crystal  symmetry  case  functional  electron affinity χ [eV]
CaIrO4  P21/c  (010) surface, 7.7 Å film  r²SCAN+D3(BJ)-ATM  5.19
InGaP2  Cm  (010) surface, 8.0 Å film  DFT-r2SCAN  3.95